Simulation summary

When Co₃PtCu₃ (space group R3m) is calculated with MACE-MPA-0 (machine-learned potential), the volume is 12.3 Å³ per atom.

When neutral V_Au in AuSn₃Sb₂ (space group I4/mmm) (30-atom host supercell) is calculated with DFT (r2SCAN), the density of states within about 0.4 eV of the Fermi level is 0.466 states/eV per atom.

When Mn_Zn in orthorhombic zinc silicon nitride (1 of 8 replaced) is calculated with B3PW91, the calculated widest gap near the Fermi level is 4.321 eV, the calculated gap between filled and empty levels is 4.321 eV, the net spin moment of the cell is 5 μB and the largest spin moment on one atom is 4.414 μB.

When the (100) surface of Pd8Au2Te (space group C2/m) (13.7 Å film) is calculated with BLYP, the density of states within about 0.2 eV of the Fermi level is 0.794 states/eV per atom.

When Ni₅PbAs (space group P4/mmm) is calculated with DFT (r2SCAN), the volume is 13.2 Å³ per atom.

When a (001)-oriented RbTiSe₂ surface (space group C2/c) (t_film = 8.3 Å) is calculated with HSE03, the largest spin moment on one atom is 0.854 μB.

We ran r2SCAN+SOC on a (112̄0)-oriented Nb₃TiC₂Ge₂ surface (space group P3m1) (t_film = 4.7 Å) and found that its work function is 3.83 eV.

When a (010)-oriented MgY₃Ir₃Zn₂ surface (space group Amm2) (t_film = 18.3 Å) is calculated with r2SCAN+SOC, the density of states within about 0.2 eV of the Fermi level is 0.425 states/eV per atom.

We ran PET-OMAD-S (machine-learned potential) on Ca₂ZnNSb (space group P4/mmm) and found that its volume is 19.4 Å³ per atom.

We ran DFT (r2SCAN) on neutral Co_B in MgCoB (space group P4/nmm) (24-atom host supercell) and found that its mean outward shift of the defect site's first shell of neighbours is 0.078 Å and its largest shift of a host atom is 0.080 Å.

When Hf₆In₅Sb (space group Cmmm) is calculated with DFT (PBEsol) (remark: without LO-TO splitting), the highest zone-center phonon is 175 cm⁻¹.

When a (001)-oriented Rb₂CdF₄ surface (space group I4/mmm) (t_film = 20.7 Å) is calculated with DFT (PBEsol), the surface energy is 0.20 J/m².

When neutral Crᵢ in Cr₂Ta₂C₃ (space group P1̄) (35-atom host supercell) is calculated with DFT (PBEsol) (remark: doubtful: it relaxed to a cell whose proportions differ from the given one's by over 8%), the density of states within about 0.4 eV of the Fermi level is 0.525 states/eV per atom.

We ran BLYP on Fe₄RuCo₄Ni (space group Pm) (remark: doubtful: it includes the strain energy of another functional's geometry) and found that its energy of mixing from Fe5Co4Ni and Ru5Co4Ni in the P4/m structure is 16.93 meV/atom.

When a (100)-oriented UVC₂ surface (space group Pnma) (t_film = 8.3 Å) is calculated with DFT (r2SCAN) (remark: doubtful: the cell isn't fully relaxed), the density of states within about 0.2 eV of the Fermi level is 0.648 states/eV per atom, the spin polarisation near the Fermi level is 39.82 % and the largest spin moment on one atom is 1.724 μB.

We ran hybrid DFT (HSE06) on ordered Ga₀.₆₂₅Al₀.₃₇₅Sb (space group Cmm2) and found that its calculated widest gap near the Fermi level is 1.020 eV and its calculated gap between filled and empty levels is 1.020 eV.

We ran DFT (PBEsol) on neutral V_Ga (site 2 of 4) in ordered In₀.₁₂₅Ga₀.₈₇₅P (space group Amm2) (32-atom host supercell) and found that its mean outward shift of the defect site's first shell of neighbours is -0.092 Å and its largest shift of a host atom is 0.236 Å.

We ran DFT (r2SCAN) on a (112̄0)-oriented Al₂BP₂As surface (space group P3m1) (t_film = 9.2 Å) and found that its surface energy is 0.88 J/m².

When MoRh₂Al (space group P4/mmm) is calculated with DFT (r2SCAN), the density of states within about 0.2 eV of the Fermi level is 0.338 states/eV per atom and the mean Fermi velocity is 5.731 10⁵ m/s.

We ran SevenNet-l3i5 (machine-learned potential) on PbBiO₂F (space group P2₁/m) (remark: without LO-TO splitting) and found that its highest zone-center phonon is 443 cm⁻¹.

When F_O (site 2 of 5) in silicon(IV) oxide (SiO₂) (space group Cmc2₁) (1 of 16 replaced) is calculated with vdW-DF-C09, the calculated widest gap near the Fermi level is 4.650 eV and the calculated gap between filled and empty levels is 0.630 eV. As measured, undoped SiO2 (amorphous, fused silica) has a band gap of 9.0 eV (298 K).

When a (110)-oriented Ti₂V₂Mn surface (space group I4/mmm) (t_film = 8.5 Å) is calculated with v2-sregTM, the work function is 4.77 eV.

We ran BEEF-vdW on Sn_In in MAX-phase Zr₂InN (1 of 8 replaced) and found that its density of states within about 0.4 eV of the Fermi level is 0.413 states/eV per atom.

When LaPdAgSn₂ (space group P4/nmm) is calculated with BLYP (remark: doubtful: it includes the strain energy of another functional's geometry), the formation energy is -0.51 eV per atom.

We ran PET-OMAD-S (machine-learned potential) on Pb substituting for In in Ag7In (space group Fm-3m) (1 in 4) and found that its substitution energy is 0.76 eV.

When a neutral S vacancy (site 2 of 3) in In2Ga2S3Se (space group R3m) (32-atom cell) is calculated with r2SCAN+D4, the calculated widest gap near the Fermi level is 0.700 eV and the calculated gap between filled and empty levels is 0.700 eV.

When a (100)-oriented Ag₂Al surface (space group C2/m) (t_film = 19.8 Å) is calculated with r2SCAN+rVV10, the work function is 4.35 eV.

When Na_Sn in tetragonal rutile tin(IV) oxide (dopant: Na, 6.25%) is calculated with DFT (PBEsol) (remark: doubtful: the moment doesn't fit the electron count, so bands are partly filled on this k-mesh), the net spin moment of the cell is 2.736 μB and the largest spin moment on one atom is 0.321 μB.

When a (110)-oriented Nb₅WMn₄ surface (space group P4/mmm) (t_film = 4.3 Å) is calculated with DFT (r2SCAN), the work function is 4.33 eV.

We ran HISS on a (110)-oriented SrMg₄ surface (space group I4/m) (t_film = 5.1 Å) and found that its work function is 3.60 eV.

We ran PET-OMAD-S (machine-learned potential) on Pd₃In (space group Pm3̄m) and found that its volume is 15.6 Å³ per atom.

When the (100) surface of LaYSbO2 (space group I4mm) (3.9 Å film) is calculated with DFT (PBEsol), the surface energy is 0.85 J/m².